Simulation summary

BiScS2 (C2/c)
functional: r2SCAN+rVV10
ρ_calc: 5.41 g/cm3
energy relative to competing phases: 42 meV atom⁻¹
atomization energy per atom: 4.66 eV per atom
N(E_F): 0.13 per eV per atom

tungstenite (WS₂) (P6₃/mmc, #194)
functional: rev-vdW-DF2
ρ_calc: 7.61 g/cm3
energy relative to competing phases: -893 meV atom⁻¹
lab value: density = 7.5 g/cm³ (C7)

TiWRe (Cmcm, #63)
functional: r2SCAN+rVV10
ρ_calc: 15.18 g/cm3
energy relative to competing phases: -18 meV atom⁻¹
atomization energy per atom: 7.46 eV per atom
N(E_F): 0.39 per eV per atom

scheelite-type LuVO4 (I41/a)
functional: DFT (r2SCAN)
ρ_calc: 7.05 g/cm3
energy relative to competing phases: 20 meV atom⁻¹
atomization energy per atom: 6.59 eV per atom
lab value: LuVO4 (zircon type, I41/amd): density = 6.23 g/cm³

SrPdCd2 (Cmcm)
functional: DFT (r2SCAN)
ρ_calc: 7.23 g/cm3
energy relative to competing phases: -12 meV atom⁻¹
atomization energy per atom: 2.53 eV per atom
N(E_F): 0.55 per eV per atom

CaRhH₂ (P4/mmm, #123)
functional: DFT (r2SCAN)
ρ_calc: 5.26 g/cm3
energy relative to competing phases: 10 meV atom⁻¹
atomization energy per atom: 3.67 eV per atom
N(E_F): 0.21 per eV per atom

YNiGa2 (Cmcm)
functional: DFT (r2SCAN)
ρ_calc: 6.95 g/cm3
energy relative to competing phases: 14 meV atom⁻¹
atomization energy per atom: 4.31 eV per atom
N(E_F): 0.35 per eV per atom

Bi₄GeTe₆S (P-3m1, #164)
functional: r2SCAN+rVV10
ρ_calc: 7.33 g/cm3
energy relative to competing phases: 18 meV atom⁻¹
atomization energy per atom: 2.95 eV per atom